First-principles data

rVV10 gives a sheet of ScBr3 in R-3 (1 layer) an ionization potential of 7.3 eV.

vdW-DF-cx gives a neutral Ge-on-V antisite in SrGeV2O8 in P-3 (36-atom cell) a net spin moment of the cell of 1 μB and a largest spin moment on one atom of 0.564 μB.

HSE12s gives GaSiSn₂Bi₂ in Pm, monoclinic a volume of 26 Å³ per atom.

HSE gives the Cl_Se defect (next to 2 Mo and 1 Sn) in a sheet of SnMoSe₄ (1 in every 24 substituted) (remark: doubtful: it includes the strain energy of another functional's geometry) a substitution energy of -0.8 eV.

GGA-PBEsol gives the V_In× defect in ScIn₂Hf₄N₇ in C2/m, monoclinic (28-atom supercell, referenced to the pure elements) a formation energy of -1.7 eV.

LDA predicts that S substituting for As (next to 3 Sb) in BiSbAs2 in R3m (1 in 14) has a density of states within about 0.4 eV of the Fermi level of 0.286 states/eV per atom.

PBEsol+DMFT predicts that C substituting for S in NbS in P-3m1 (1 in 18) has a largest lasting moment of a d shell in the paramagnet of 0.160 μB and a largest instantaneous moment of a d shell of 1.703 μB.

r2SCAN+rVV10+SOC gives a BaMgCu₂(112̄0) slab in P6₃/mmc, hexagonal (film thickness 9.0 Å) a density of states within about 0.2 eV of the Fermi level of 0.553 states/eV per atom.

vdW-DF-cx gives LiLa₂FeO₆ in R3̄, rhombohedral (remark: not the ground state) a largest spin moment on one atom of 2.261 μB.

r²SCAN predicts that the Pd_Cu defect (site 1 of 2) in kesterite-type Cu₂ZnGeS₄ (1 in every 8 substituted) (remark: doubtful) has a net spin moment of the cell of 0.406 μB and a largest spin moment on one atom of 0.193 μB.

GGA-PBEsol gives the (111) surface of PuRh3 in Pm-3m (6.8 Å film) a surface energy of 2.1 J/m².

GGA-PBEsol gives a Co₃GaAl₂(110) slab in P4/mmm, tetragonal (film thickness 6.0 Å) a surface energy of 2.2 J/m².

r2SCAN+D3(BJ) predicts that RuS in P4/nmm has a lattice constant a of 3.868 Å, a lattice constant c of 4.767 Å, a density of 6.201 g/cm³, a mean distance to the nearest neighbour of 2.286 Å and a mean spacing of the layers of 4.767 Å.

HSE predicts that Zr₄PdPt₃In₈ in I4/mmm, tetragonal (remark: doubtful: it includes the strain energy of another functional's geometry) has an energy of mixing from ZrPdIn2 and ZrPtIn2 in the P4/mmm structure of -3.171 meV/atom.

r²SCAN gives ordered K₁.₅Rb₀.₅NaIrBr₆ in Cm, monoclinic (remark: doubtful) a hole mass (harmonic mean over directions) of 2.556 m_e.

r2SCAN+SOC gives Ta₂Au in P4/nmm, tetragonal a computed band gap of 0.0 eV.

vdW-DF predicts that the Se_N defect (site 3 of 4) in ordered Hf₁.₅Ti₁.₅CN₂ in P4mm, tetragonal (1 in every 16 substituted) has a density of states within about 0.4 eV of the Fermi level of 0.264 states/eV per atom.

r²SCAN gives the Nb_Ta defect (4-fold site) in Ta₃Si in P1, triclinic (1 in every 24 substituted) a density of states within about 0.4 eV of the Fermi level of 0.610 states/eV per atom.

MACE-MPA-0 (machine-learned potential) predicts that Au₃AgZn₄ in R3̄m, rhombohedral has a formation energy of -0.2 eV per atom.

r²SCAN gives MnSnSb₂O₈ in Cmmm, orthorhombic (remark: not the ground state) a lattice constant a of 6.581 Å, a lattice constant b of 6.852 Å and a lattice constant c of 6.320 Å.

r2SCAN+D3(BJ)-ATM gives P substituting for Se (site 3 of 4) in In8Te3Se4S in P3m1 (1 in 12) (remark: doubtful: it includes the strain energy of another functional's geometry) a substitution energy of 1.8 eV.

HSE gives NiAl₅ in P3̄m1, trigonal a density of states within about 0.2 eV of the Fermi level of 0.313 states/eV per atom.

rev-vdW-DF2 gives ordered Al₁.₅In₀.₅B₂Sb₃As in Cm, monoclinic a density of states within about 0.4 eV of the Fermi level of 0.111 states/eV per atom and an energy of mixing from In2B2Sb3As and Al2B2Sb3As in the P3m1 structure of 5.751 meV/atom.

TASK predicts that an YScN₂(001) slab in I4₁/amd, tetragonal (film thickness 11.6 Å) has an electron affinity of 1.9 eV.

r2SCAN+D3(BJ) gives the V_Mg× defect in Li₃MgAl₄ in P4̄m2, tetragonal (32-atom supercell, referenced to the pure elements) (remark: doubtful: it includes the strain energy of another functional's geometry) a formation energy of -0.2 eV.

vdW-DF predicts that Zr₃Zn₃N in Fd3̄m, cubic (remark: doubtful: it includes the strain energy of another functional's geometry) has a formation energy of -0.8 eV per atom.

r²SCAN predicts that the Ge_Bi defect (site 2 of 2) in ordered Cs₀.₅Rb₀.₅BiS₂ in C2, monoclinic (Ge doping level: 25%) has a mean distance from the doped site to its 4 nearest neighbours of 2.234 Å and a change in volume per atom of -4.671 %.

r2SCAN+D3(BJ)-ATM gives Br substituting for Cl (site 2 of 2) in Fr2TaOCl5 in I4mm (1 in 20) (remark: doubtful: the cell isn't fully relaxed) a computed widest gap near the Fermi level of 3.053 eV and a computed gap between filled and empty levels of 3.053 eV.

GGA-PBEsol predicts that the Oᵢ× defect in ordered In₀.₅Ga₀.₃₇₅Al₀.₁₂₅Sb in Cm, monoclinic (32-atom supercell, referenced to the pure elements) (remark: doubtful: it relaxed to a cell whose proportions differ from the given one's by over 8%) has a formation energy of -2.2 eV.

GGA-PBEsol gives BaIrAlO₆ in P312, trigonal a bulk modulus of 96 GPa.

HISS gives the (11-20) surface of SrCuO6I in P312 (10.3 Å film) an ionization potential of 8.3 eV.

In experiments on undoped ZnO (phase not stated), the band gap is 3.35 eV (bulk literature value). HSE gives the N_O defect (site 3 of 4) in ZnO in R3m, rhombohedral (N doping level: 25%) (remark: doubtful: a missing or small moment may come from starting with too little spin, or none) a computed widest gap near the Fermi level of 1.419 eV, a net spin moment of the cell of 0.000 μB and a largest spin moment on one atom of 0.000 μB.